compound, space group, theory, result
Co₂Mn₃Cr(PO₄)₆, "P1, No. 1", r2SCAN+U, elastic tensor component C45 6.5 GPa; elastic tensor component C46 -6.9 GPa; elastic tensor component C56 20.0 GPa
Sc₄CoCu₂, "Cmmm, No. 65", r2SCAN, elastic tensor component C44 66.6 GPa; elastic tensor component C55 35.1 GPa; elastic tensor component C66 34.3 GPa
Sc₃ZnC₄, "Immm, No. 71", r2SCAN, elastic tensor component C44 91.9 GPa; elastic tensor component C55 109 GPa; elastic tensor component C66 132 GPa
Na₂U(PO₄)₂, "P3̄, No. 147", r2SCAN+U, elastic tensor component C15 0.0 GPa
SrCrN₂, "P2₁/c, No. 14", r2SCAN, elastic tensor component C44 20.3 GPa; elastic tensor component C55 47.6 GPa; elastic tensor component C66 24.7 GPa; elastic tensor component C15 5.6 GPa; elastic tensor component C25 8.0 GPa; elastic tensor component C35 -14.1 GPa
Lu₆FeSb₂, "P6̄2m, No. 189", r2SCAN, elastic tensor component C11 125 GPa; elastic tensor component C12 45.2 GPa; elastic tensor component C13 46.4 GPa; elastic tensor component C33 101 GPa; elastic tensor component C44 57.4 GPa
Sb₈S₃, "R3̄m, No. 166", r2SCAN+rVV10, elastic tensor component C11 99.1 GPa; elastic tensor component C12 34.6 GPa; elastic tensor component C13 26.8 GPa; elastic tensor component C33 31.7 GPa; elastic tensor component C44 31.6 GPa; elastic tensor component C14 -16.3 GPa
La₃Ir₄Al₇, "C2/m, No. 12", r2SCAN, elastic tensor component C44 56.2 GPa; elastic tensor component C55 19.2 GPa; elastic tensor component C66 34.3 GPa; elastic tensor component C15 -4.4 GPa; elastic tensor component C25 4.2 GPa; elastic tensor component C35 0.6 GPa
Ba₈Bi₅Se, "I4̄, No. 82", r2SCAN+rVV10, elastic tensor component C16 -2.2 GPa
Sr2CoO4, I4/mmm, r2SCAN+U, elastic tensor component C11 202 GPa; elastic tensor component C12 56.2 GPa; elastic tensor component C13 83.3 GPa; elastic tensor component C33 230 GPa; elastic tensor component C44 58.3 GPa; elastic tensor component C66 73.0 GPa
ScFeP, "P6̄2m, No. 189", r2SCAN, elastic tensor component C11 241 GPa; elastic tensor component C12 70.8 GPa; elastic tensor component C13 75.2 GPa; elastic tensor component C33 232 GPa; elastic tensor component C44 120 GPa
Ti5C4N, Immm, r2SCAN, elastic tensor component C11 552 GPa; elastic tensor component C12 132 GPa; elastic tensor component C13 130 GPa; elastic tensor component C22 554 GPa; elastic tensor component C23 129 GPa; elastic tensor component C33 552 GPa
La₆TeSe₂S₃, "C2/m, No. 12", r2SCAN+rVV10, elastic tensor component C11 174 GPa; elastic tensor component C12 24.3 GPa; elastic tensor component C13 31.4 GPa; elastic tensor component C22 126 GPa; elastic tensor component C23 80.0 GPa; elastic tensor component C33 119 GPa
ZrPTe, "Immm, No. 71", r2SCAN, elastic tensor component C44 34.6 GPa; elastic tensor component C55 87.7 GPa; elastic tensor component C66 37.3 GPa
Er₂Ni₂In, "Cmmm, No. 65", r2SCAN, elastic tensor component C11 120 GPa; elastic tensor component C12 73.9 GPa; elastic tensor component C13 77.6 GPa; elastic tensor component C22 148 GPa; elastic tensor component C23 54.6 GPa; elastic tensor component C33 120 GPa
Cs2TcF6, P-3m1, r2SCAN, elastic tensor component C11 47.2 GPa; elastic tensor component C12 20.5 GPa; elastic tensor component C13 16.9 GPa; elastic tensor component C33 32.0 GPa; elastic tensor component C44 12.9 GPa; elastic tensor component C14 -3.5 GPa
C₁₂H₁₀Br₂, "C2/c, No. 15", r2SCAN+rVV10, elastic tensor component C11 43.0 GPa; elastic tensor component C12 2.8 GPa; elastic tensor component C13 6.0 GPa; elastic tensor component C22 17.6 GPa; elastic tensor component C23 10.3 GPa; elastic tensor component C33 21.8 GPa
CaAgP, "Pnma, No. 62", r2SCAN, elastic tensor component C44 50.1 GPa; elastic tensor component C55 39.4 GPa; elastic tensor component C66 43.7 GPa
Pd₂PtSn₄, "C2/m, No. 12", r2SCAN, elastic tensor component C46 24.4 GPa
Sc₂Pt₂GeSi₃, "Cm, No. 8", r2SCAN, elastic tensor component C11 228 GPa; elastic tensor component C12 85.7 GPa; elastic tensor component C13 80.7 GPa; elastic tensor component C22 260 GPa; elastic tensor component C23 114 GPa; elastic tensor component C33 199 GPa
Ti₂IrAl, "F4̄3m, No. 216", r2SCAN, elastic tensor component C11 243 GPa; elastic tensor component C12 148 GPa; elastic tensor component C44 115 GPa
YMg4Pt2, P42/mnm, r2SCAN, elastic tensor component C11 99.9 GPa; elastic tensor component C12 54.8 GPa; elastic tensor component C13 60.4 GPa; elastic tensor component C33 95.8 GPa; elastic tensor component C44 35.8 GPa; elastic tensor component C66 23.5 GPa
Ba₆IrAg, "P3̄1c, No. 163", r2SCAN, elastic tensor component C11 21.4 GPa; elastic tensor component C12 7.4 GPa; elastic tensor component C13 5.6 GPa; elastic tensor component C33 24.9 GPa; elastic tensor component C44 4.9 GPa; elastic tensor component C15 -2.2 GPa
HfTi₅Fe₆, "Cmmm, No. 65", r2SCAN, elastic tensor component C44 89.6 GPa; elastic tensor component C55 89.8 GPa; elastic tensor component C66 156 GPa
VWMo, "C2/m, No. 12", r2SCAN, elastic tensor component C44 145 GPa; elastic tensor component C55 83.4 GPa; elastic tensor component C66 85.4 GPa; elastic tensor component C15 -6.8 GPa; elastic tensor component C25 4.6 GPa; elastic tensor component C35 -11.0 GPa
primitive tetragonal HoRh₄B₄, -, r2SCAN, elastic tensor component C11 442 GPa; elastic tensor component C12 144 GPa; elastic tensor component C13 155 GPa; elastic tensor component C33 426 GPa; elastic tensor component C44 75.1 GPa; elastic tensor component C66 97.0 GPa
K₂UTcO₆, "Fm3̄m, No. 225", r2SCAN, elastic tensor component C11 335 GPa; elastic tensor component C12 79.8 GPa; elastic tensor component C44 64.5 GPa
CuSeF, C2/m, r2SCAN+rVV10, elastic tensor component C44 16.3 GPa; elastic tensor component C55 17.9 GPa; elastic tensor component C66 9.0 GPa; elastic tensor component C15 -9.8 GPa; elastic tensor component C25 2.0 GPa; elastic tensor component C35 -1.0 GPa
V₂W₃, "P1̄, No. 2", r2SCAN, elastic tensor component C24 15.6 GPa; elastic tensor component C25 11.3 GPa; elastic tensor component C26 18.2 GPa; elastic tensor component C34 -22.6 GPa; elastic tensor component C35 15.9 GPa; elastic tensor component C36 -10.6 GPa
WRhPt₂, "Pmmn, No. 59", r2SCAN, elastic tensor component C44 127 GPa; elastic tensor component C55 106 GPa; elastic tensor component C66 54.1 GPa
Ba2La2Ge4O13, C2/c, r2SCAN, elastic tensor component C46 -2.7 GPa
LaPtAl, "Pnma, No. 62", r2SCAN, elastic tensor component C11 145 GPa; elastic tensor component C12 70.3 GPa; elastic tensor component C13 86.6 GPa; elastic tensor component C22 138 GPa; elastic tensor component C23 82.8 GPa; elastic tensor component C33 116 GPa